First-principles data

α-cristobalite SiO2(101) slab bearing 4.9 single silanols (≡Si-OH) per square nanometer of surface, band of the bend of OH bonded to Si (the lower in wavenumber of 2 such; 2 modes per cell) at the reacting site before the step Al-O-H* + HfCl4 → Al-O-HfCl3* + HCl (earlier: AlMe3 monomer binds at O-H and loses Me as CH4, then H2O replaces the grafted group's Me with OH, releasing CH4 (twice)), 1.6 nm² supercell
functional: r2SCAN+rVV10
remark: such values missed their lab check in r2SCAN+rVV10; less sure, as it couples to atoms that were held
harmonic wavenumber (intensity-weighted mean): 849 cm-1
harmonic wavenumber with D in place of H: 665 cm-1